Calculated properties

LDA gives substitutional Co on the Ni site at the Σ5(210)[001] symmetric tilt grain boundary of CsCl-type NiAl (areal solute density 1.36 atoms/nm²) (remark: the solute's site lies off the boundary plane; the functionals differ on the solute's moment) a Co impurity moment of 0.00 Bohr magnetons.